Ir (Fm-3m), isolated [111] nanowire with a diameter of 0.44 nm, made, 7 atoms per repeat, in a competing spin state with moments of up to 0.79 μB that sum to 4.16 μB by PBEsol on rescaled r2SCAN geometries => energy per 7-atom cell relative to the spin state with moments of up to 1.41 μB summing to 7.34 μB 0.062 eV
InP, oxygen-oxygen pair (O_{P}–O_{P}), in its lowest form at each charge by HSE06 => relaxation volume ΔV_rel of the 0 charge state -35.0 Å^3, lower bound over defect orientations of the formation energy change per unit tensile biaxial strain in the (001) plane, defect charge 0 125 meV/%, (dE_f/dε_∥)_max over orientations, (001) biaxial strain, tension positive, q = 0 149 meV/%, strain derivative of the defect formation energy for uniaxial stress along [110] (tensile strain positive), charge state 0, minimum over defect orientations 1 meV/%, highest slope of formation energy vs. tensile strain among defect orientations, uniaxial stress along [110], charge 0 122 meV/%
beta-Si3N4, zirconium dopant on a silicon site, in its lowest form at each charge by r2SCAN (remark: the supercell may bias an open shell's anisotropy; not checked against measurements) => lowest principal value of the elastic dipole tensor for q = -1, EF = E_VBM (positive = expansive) 14.3 eV, middle eigenvalue of the elastic dipole tensor, charge state -1, EF at the valence band maximum (positive for lattice expansion) 26.3 eV, elastic dipole tensor, max. principal value (q = -1, EF at VBM, > 0 for expansion) 29.4 eV
the reaction NH3* + F* → NH2* + HF* on Cu(111) by harmonic transition-state theory on r2SCAN+rVV10//rev-vdW-DF2 (remark: the same calculation in rev-vdW-DF2 missed its lab check on barriers) => log10 k_fwd (s⁻¹ per site, unit coverages) at 200 °C 3.8, log10 k_fwd (s⁻¹ per site, unit coverages) at 300 °C 5.2, log10 k_fwd (s⁻¹ per site, unit coverages) at 400 °C 6.2, base-10 logarithm of the per-site reverse rate constant in s⁻¹ at 300 °C and unit coverages 12.3
gaseous SiMe2(SiMe3), name: dimethyl(trimethylsilyl)silicon by B2GP-PLYP-D3(BJ)//ωB97X-D3(BJ) (remark: not checked against measurements) => vertical ionization potential 6.85 eV, adiabatic IP 6.03 eV, vertical electron affinity (VEA) 0.42 eV, EA_ad 1.04 eV, E(neutral) − E(anion) at the anion's equilibrium geometry 1.61 eV
the gas-phase dissociative ionization e⁻ + BCl(OH) → BCl⁺ + OH + 2 e⁻ by ωB97M-V//ωB97X-D3(BJ) (remark: not checked against measurements) => 0 K thermochemical threshold energy 14.46 eV
a free-standing (001) film of 6 cation layers cut from monoclinic (P21/c) HfO2, at -1.5% biaxial strain, bare by PBEsol on r2SCAN+rVV10 geometries (remark: not checked against measurements) => surface energy σ (mean of both faces, relative to the equally strained crystal) 1.64 J m⁻², E − E_bulk(monoclinic P21/c, unstrained) 457.7 meV per cation, bulk energy change from the unstrained monoclinic (P21/c) phase to the parent crystal at the slab's strain 22.1 meV per cation, absolute difference in E_vac between the top and bottom surfaces 0.00 eV
bare (110) face of RuAl, F atom (bonded to Al and Ru of the surface; one of 2 alike) of reacted NF3 (split into N (on Al and Ru) and 3 × F (on Al and Ru)), coverage 1.00 per nm² by r2SCAN ΔSCF on r2SCAN+rVV10 geometries (remark: not checked against measurements; other products may be lower) => chemical shift of the fluorine 1s binding energy relative to fluorine bonded to nitrogen in NF3 vapour, corrected by adding the work function of the adsorbate-free surface -5.99 eV, F 1s CLS in the initial-state approximation, relative to F bonded to N in gas-phase NF3, after addition of the adsorbate-free slab's work function -2.52 eV, F 1s final-state shift (screening part only) vs. N-bonded F in NF3(g), after adding the adsorbate-free surface work function -3.47 eV